gas-phase oxygen transfer Rh(MeCp) + N2O → RhO(MeCp) + N2 by ωB97M-V//ωB97X-D3(BJ) (remark: this method missed its lab check on activation energies; spin-contaminated; part of the path wasn't followed, so the barrier may be higher; a far lower saddle may exist) => enthalpy of activation at 298 K measured from the separated reactants along the singlet path 17.6 kJ mol⁻¹
ligand-exchange pathway from NbF5 + In(CH3)3 to Nb(CH3)F4 + In(CH3)2F in the gas phase by ωB97M-V//ωB97X-D3(BJ) (remark: not checked against measurements) => singlet TS enthalpy at 298 K with respect to the isolated reactants (step 2 of 2) -52.6 kJ mol⁻¹
gas-phase reaction MoH2Cp2 + Si(CH3)(OSiH3)3 → MoH2(CH3)Cp + Si(OSiH3)3(cyclo[CHCHCHCHCH]), second reactant: a molecular model of a methyl; surface modeled: a low-k organosilicate by ωB97M-V//ωB97X-D3(BJ) (remark: not checked against measurements) => singlet TS enthalpy at 298 K with respect to the isolated reactants (step 2 of 2) 297.6 kJ mol⁻¹
gas-phase silylation Cu(dmap)2 + SiHCl3 → Cu(SiCl3)(dmap) + Hdmap, Hdmap: 1-dimethylamino-2-propanol, dmap: 1-dimethylamino-2-propoxide by ωB97M-V//ωB97X-D3(BJ) (remark: not checked against measurements) => transition-state enthalpy (298 K, doublet, step 1 of 2) relative to infinitely separated reactants 17.7 kJ mol⁻¹
gas-phase oxidative addition of H2S to Rh(acac) giving RhH(acac)(SH), acac: acetylacetonate by PBE0-D3(BJ)//ωB97X-D3(BJ) (remark: the same calculation in ωB97M-V missed its lab check on activation energies; a ground state's spin is unsure) => singlet TS enthalpy at 298 K with respect to the isolated reactants (step 2 of 2) -122.1 kJ mol⁻¹
gas-phase ligand exchange Ir(EtCp)(CO)2 + Al(CH3)3 → Ir(CH3)(CO)2 + Al(EtCp)(CH3)2 by r2SCAN-D4//ωB97X-D3(BJ) (remark: not checked against measurements) => singlet TS enthalpy at 298 K with respect to the isolated reactants (step 1 of 2) 92.0 kJ mol⁻¹
gas-phase formation of Ta(NH2NH)(CH3)3Cl and HCl from Ta(CH3)3Cl2 and N2H4 by protonolysis by r2SCAN-D4//ωB97X-D3(BJ) (remark: the same calculation in ωB97M-V missed its lab check on activation energies; one step's saddle wasn't found in DFT) => singlet TS enthalpy at 298 K with respect to the isolated reactants (step 2 of 2) -17.6 kJ mol⁻¹
gas-phase reaction (cod)Ir(acac) + SiHCl3 → (cod)Ir(SiCl3) + acacH, Hacac: acetylacetone (enol), acac: acetylacetonate, cod: 1,5-cyclooctadiene by ωB97M-V//ωB97X-D3(BJ) (remark: not checked against measurements) => singlet TS enthalpy at 298 K with respect to the isolated reactants (step 2 of 2) 31.9 kJ mol⁻¹
gas-phase ligand exchange Ir(Me-amd)(CO)2 + Si2H6 → IrH(CO)2 + CH3NC(CH3)N(CH3)SiH2SiH3, Me-amd: N,N'-dimethylacetamidinate by PW6B95-D3(BJ)//ωB97X-D3(BJ) (remark: not checked against measurements) => singlet TS enthalpy at 298 K with respect to the isolated reactants (step 1 of 2) 35.4 kJ mol⁻¹
the gas-phase protolysis IrF5I + HI → IrF4I2 + HF by r2SCAN-D4//ωB97X-D3(BJ) (remark: the same calculation in ωB97M-V missed its lab check on activation energies; strong spin-orbit coupling is left out) => relative enthalpy of the transition state at 298 K, quartet path, step 2/2, versus separated reactants -6.4 kJ mol⁻¹
gas-phase chlorination of allyl(dicarbonyl)cyclopentadienylmolybdenum by BCl3, giving dicarbonylchlorido(cyclopentadienyl)molybdenum and BCl2CH2CHCH2 by ωB97M-V//ωB97X-D3(BJ) (remark: not checked against measurements) => singlet TS enthalpy at 298 K with respect to the isolated reactants (step 1 of 2) 43.6 kJ mol⁻¹
gas-phase silylation Pt(acac)2 + SiH2Cl2 → Pt(SiHCl2)(acac) + Hacac, Hacac: acetylacetone (enol), acac: acetylacetonate by ωB97M-V//ωB97X-D3(BJ) (remark: not checked against measurements) => singlet TS enthalpy at 298 K with respect to the isolated reactants (step 2 of 2) 39.7 kJ mol⁻¹
ligand-exchange pathway from MoI4 + BCl3 to MoClI3 + BCl2I in the gas phase by PW6B95-D3(BJ)//ωB97X-D3(BJ) (remark: not checked against measurements) => enthalpy of the transition state at 298 K relative to the separated reactants for step 2 of 2 on the triplet pathway 34.1 kJ mol⁻¹
ligand-exchange pathway from ReF6 + AlH(CH3)2 to ReHF5 + Al(CH3)2F in the gas phase by ωB97M-V//ωB97X-D3(BJ) (remark: not checked against measurements; strong spin-orbit coupling is left out) => transition-state enthalpy (298 K, doublet, step 1 of 2) relative to infinitely separated reactants -7.8 kJ mol⁻¹
gas-phase addition MoO2(acac)2 + BCl3 → MoO(BCl2O)(acac)2Cl, acac: acetylacetonate by PW6B95-D3(BJ)//ωB97X-D3(BJ) (remark: not checked against measurements) => singlet TS enthalpy at 298 K with respect to the isolated reactants (step 2 of 2) -21.5 kJ mol⁻¹
the gas-phase ligand exchange Ir(hfac)(CO)2 + Zn(C2H5)2 → Ir(C2H5)(CO)2 + Zn(C2H5)(hfac), hfac: hexafluoroacetylacetonate by PW6B95-D3(BJ)//ωB97X-D3(BJ) (remark: not checked against measurements; DFT didn't confirm the whole path; part of the path wasn't followed, so the barrier may be higher) => enthalpy of activation at 298 K measured from the separated reactants along the singlet path 23.4 kJ mol⁻¹